Calculated properties

crystal; case; theory; max. Ge(SH) restoring force [eV/Å]; height gain of the Ge(SH) at peak restoring force [Å]; emission angle θ with respect to the surface normal as the Ge(SH) comes clear [°]; E_trans,∥(Ge(SH)) on clearing the surface [eV]; rotational and vibrational kinetic energy of Ge(SH) on leaving the surface [eV]; Ek(slab) when the Ge(SH) gets clear of the surface [eV]
Ge(100)-(2×1), with one SH and one H on each dimer, and every SH on the same side of the row; recoil ejection of Ge(SH) from the surface, kick along the outward normal to the group Ge(SH) as a whole, which has 3 Ge-Ge bonds to the surface and whose Ge lies 2.38 Å below the highest atom, 1.28 nm² cell at 0 K, one trajectory after a recoil of 6.926 eV; r2SCAN molecular dynamics; 3.49; 0.970; 35; 0.24; 0.26; 0.62